Task: estimate the rev-vdW-DF2 result for the band of the Ge-Si stretch of SiH3 bonded to Ge (one mode per cell) at the reacting site after the step SiH4(g) → SiH3* + H* (at the two atoms of one dimer (bare Ge and bare Ge)) on H/Si(001)-(2×1) (fully covered apart from the reacting sites) (cell area 2.4 nm²) (remark: the product may have lower forms).
Answer: ν̃_harm 337 cm^-1

Task: estimate the rev-vdW-DF2 result for the band of the bend of OH bonded to Si (mixed with the rock of CH3 bonded to N; the higher in wavenumber of 2 such; 2 modes per cell) at the reacting site before the step O-H* + O-Hf(C5H5)(NMe2)2* → (O)2Hf(C5H5)(NMe2)* + HNMe2 (earlier: HfCp(NMe2)3 binds at O-H and loses NMe2 as HNMe2) on amorphous SiO2 with a surface OH density of 4.1 nm⁻² (cell area 1.5 nm²) (remark: such values missed their lab check in r2SCAN+rVV10; one small patch, and a learned potential made the glass).
Answer: intensity-weighted mean harmonic frequency 1119 cm^-1